the first transition state in the aqueous oxidation of the Si-Si bond of Si(OH)3-SiH3 (a cluster model of silicon) by HO2⁻ (3 further explicit waters, etchant at 1 mol/L, multistep oxidation; at this point: Si-O forms) was studied in B3LYP-D4/C-PCM, where its length of the Si–Si bond to the leaving group equals 2.339 Å, its magnitude of the imaginary vibrational frequency equals 74 cm-1, its silicon–oxygen separation along the forming bond equals 2.236 Å and its angle between the forming bond and the leaving-group bond equals 79 deg.
the first intermediate in the aqueous cleavage of the Si-Si bond of Si(OH)3-SiH2OH (a cluster model of silicon) by water (3 further explicit waters, in pure water, associative path; at this point: adduct) was studied in B3LYP-D4/C-PCM, where its length of the Si–Si bond to the leaving group equals 2.363 Å.